4H-silicon carbide, aluminum–hydrogen complex (Al(Si)–H(i)), on the quasi-cubic site of Si, net spin 1 μB at charge -1 and 0 μB at charge -2
functional: HISS
remark: one charge is never the lowest (negative U); the pair isn't bound at some charges; such barriers missed their lab check, and real ones can be far lower
classical electron capture barrier at charge -1 from the configuration coordinate diagram: 0.19 eV
electron capture barrier from Marcus theory (initial charge state -1): 0.24 eV
Marcus-theory energy barrier to hole capture, initial charge -2: 0.32 eV

monoclinic InGaZnO4 (IGZO) (P2/m, No. 10), aluminum–vacancy complex (Al(Ga)–V(Zn)), with its cations ordered, net spin 1 μB at charge -1 and 0 μB at charge -2
functional: DD-r2SCAN
remark: one charge is never the lowest (negative U); the carrier changes its orbital on the way; from an extrapolated curve; such barriers missed their lab check, and real ones can be far lower
classical hole capture barrier at charge -2 from the configuration coordinate diagram: 0.09 eV

GaAs (gallium arsenide), substitutional gold on the gallium site, net spin 1 μB at charge -1 and 0 μB at charge -2
functional: HSE06
remark: from an extrapolated curve; such barriers missed their lab check, and real ones can be far lower
classical hole capture barrier at charge -2 from the configuration coordinate diagram: 0.86 eV

wurtzite GaN (P63mc), Si on Ga's site next to a vacancy of Ga, net spin 1 μB at charge -1 and 0 μB at charge -2
functional: r2SCAN
remark: from an extrapolated curve; such barriers missed their lab check, and real ones can be far lower
classical hole capture barrier at charge -2 from the configuration coordinate diagram: 1.21 eV

bixbyite yttrium oxide, oxygen interstitial, net spin 1 μB at charge -1 and 0 μB at charge -2
functional: r2SCAN
remark: one charge is never the lowest (negative U); such barriers missed their lab check, and real ones can be far lower
classical electron capture barrier at charge -1 from the configuration coordinate diagram: 0.64 eV

zinc-blende ZnS (F-43m, No. 216), substitutional phosphorus on the sulfur site, net spin 1 μB at charge 0 and 0 μB at charge -1
functional: DD-r2SCAN
remark: from an extrapolated curve; such barriers missed their lab check, and real ones can be far lower
classical hole capture barrier at charge -1 from the configuration coordinate diagram: 0.46 eV

Si (silicon), carbon–iron complex (C(Si)–Fe(i)), net spin 3 μB at charge +1 and 2 μB at charge 0, in a metastable form at charge +1
functional: r2SCAN
remark: the pair isn't bound at some charges; from an extrapolated curve; such barriers missed their lab check, and real ones can be far lower
classical electron capture barrier at charge +1 from the configuration coordinate diagram: 0.54 eV
classical hole capture barrier at charge 0 from the configuration coordinate diagram: 0.03 eV

GaP (gallium phosphide), gallium on the phosphorus site, net spin 1 μB at charge -1 and 0 μB at charge -2
functional: HSE06
remark: such barriers missed their lab check, and real ones can be far lower
classical electron capture barrier at charge -1 from the configuration coordinate diagram: 0.43 eV
electron capture barrier from Marcus theory (initial charge state -1): 0.51 eV
Marcus-theory energy barrier to hole capture, initial charge -2: 0.79 eV

beta-Si3N4 (P63/m), B on Si's site next to Si on N's site, on the N site with 3 Si neighbours at a mean 1.73 Å, net spin 1 μB at charge -1 and 0 μB at charge -2, in a metastable form at charge -2
functional: DD-r2SCAN
remark: one charge is never the lowest (negative U); the same atoms are lower as another defect; such barriers missed their lab check, and real ones can be far lower
classical electron capture barrier at charge -1 from the configuration coordinate diagram: 0.10 eV
electron capture barrier from Marcus theory (initial charge state -1): 0.10 eV

alpha-alumina, substitutional germanium on the aluminum site, net spin 1 μB at charge 0 and 0 μB at charge -1
functional: HSE06
remark: one charge is never the lowest (negative U); such barriers missed their lab check, and real ones can be far lower
classical electron capture barrier at charge 0 from the configuration coordinate diagram: 0.17 eV
electron capture barrier from Marcus theory (initial charge state 0): 0.19 eV
Marcus-theory energy barrier to hole capture, initial charge -1: 1.83 eV

baddeleyite-type hafnium oxide, tungsten–hydrogen complex (W(Hf)–H(i)), net spin 1 μB at charge +2 and 2 μB at charge +1, in a metastable form at charge +1
functional: HISS
remark: the pair isn't bound at some charges; the host also self-traps holes; from an extrapolated curve; such barriers missed their lab check, and real ones can be far lower
classical hole capture barrier at charge +1 from the configuration coordinate diagram: 1.74 eV

hexagonal lanthanum oxide, substitutional vanadium on the lanthanum site, net spin 0 μB at charge +2 and 1 μB at charge +1
functional: r2SCAN
remark: from an extrapolated curve; such barriers missed their lab check, and real ones can be far lower
classical electron capture barrier at charge +2 from the configuration coordinate diagram: 0.15 eV

ZnO (zinc oxide), substitutional arsenic on the zinc site, net spin 0 μB at charge +3 and 1 μB at charge +2
functional: DD-r2SCAN
remark: one charge is never the lowest (negative U); such barriers missed their lab check, and real ones can be far lower
classical hole capture barrier at charge +2 from the configuration coordinate diagram: 0.11 eV

β-Ga2O3 (C2/m), Re on Ga's site, on the Ga site with 4 O neighbours at a mean 1.84 Å, net spin 0 μB at charge +4 and 1 μB at charge +3, in a metastable form at charge +3
functional: DD-r2SCAN
remark: one vibration describes it poorly; the host also self-traps holes; such barriers missed their lab check, and real ones can be far lower
classical hole capture barrier at charge +3 from the configuration coordinate diagram: 0.01 eV
Marcus-theory energy barrier to hole capture, initial charge +3: 0.00 eV

BN (F-43m), N on B's site, net spin 0 μB at charge +2 and 1 μB at charge +1
functional: HISS
remark: the carrier changes its orbital on the way; such barriers missed their lab check, and real ones can be far lower
classical hole capture barrier at charge +1 from the configuration coordinate diagram: 0.00 eV

InP (indium phosphide), substitutional rhodium on the indium site, net spin 1 μB at charge +1 and 2 μB at charge 0
functional: r2SCAN
remark: the spin is unsure; from an extrapolated curve; such barriers missed their lab check, and real ones can be far lower
classical electron capture barrier at charge +1 from the configuration coordinate diagram: 0.36 eV
classical hole capture barrier at charge 0 from the configuration coordinate diagram: 0.16 eV

HfZrO4 (HZO) (Pc, No. 7), nitrogen interstitial defect, net spin 0 μB at charge -1 and 1 μB at charge -2
functional: HISS
remark: one charge is never the lowest (negative U); such barriers missed their lab check, and real ones can be far lower
classical electron capture barrier at charge -1 from the configuration coordinate diagram: 0.35 eV

rutile (titanium dioxide), substitutional mercury on the titanium site, net spin 0 μB at charge 0 and 1 μB at charge -1, in a metastable form at charge 0
functional: HISS
remark: one charge is never the lowest (negative U); depends on the cell's size; such barriers missed their lab check, and real ones can be far lower
classical electron capture barrier at charge 0 from the configuration coordinate diagram: 0.60 eV
electron capture barrier from Marcus theory (initial charge state 0): 0.73 eV

zinc-blende ZnSe (F-43m), P on Se's site, net spin 0 μB at charge +1 and 1 μB at charge 0
functional: HISS
remark: one vibration describes it poorly; such barriers missed their lab check, and real ones can be far lower
classical electron capture barrier at charge +1 from the configuration coordinate diagram: 0.02 eV
classical hole capture barrier at charge 0 from the configuration coordinate diagram: 0.39 eV

wurtzite AlN (P63mc), C on Al's site, net spin 0 μB at charge -1 and 1 μB at charge -2, in a metastable form at charge -1
functional: HSE06
remark: it has rearranged away from the named sites; one charge is never the lowest (negative U); the carrier changes its orbital on the way; one vibration describes it poorly; such barriers missed their lab check, and real ones can be far lower
classical electron capture barrier at charge -1 from the configuration coordinate diagram: 0.70 eV

rutile germanium dioxide (P42/mnm, No. 136), substitutional scandium on the germanium site, net spin 1 μB at charge 0 and 0 μB at charge -1
functional: HISS
remark: such barriers missed their lab check, and real ones can be far lower
classical electron capture barrier at charge 0 from the configuration coordinate diagram: 1.18 eV

2H-tungsten diselenide, vacancy on the selenium sublattice, net spin 0 μB at charge 0 and 1 μB at charge -1
functional: DD-r2SCAN
remark: from an extrapolated curve; such barriers missed their lab check, and real ones can be far lower
classical electron capture barrier at charge 0 from the configuration coordinate diagram: 0.09 eV

MgO (magnesium oxide), substitutional germanium on the magnesium site, net spin 1 μB at charge +1 and 0 μB at charge 0
functional: r2SCAN
remark: one charge is never the lowest (negative U); from an extrapolated curve; such barriers missed their lab check, and real ones can be far lower
classical electron capture barrier at charge +1 from the configuration coordinate diagram: 0.26 eV

cubic CaF2 (calcium fluoride) (Fm-3m, No. 225), substitutional sodium on the calcium site, net spin 1 μB at charge 0 and 0 μB at charge -1
functional: HISS
remark: such barriers missed their lab check, and real ones can be far lower
classical electron capture barrier at charge 0 from the configuration coordinate diagram: 1.76 eV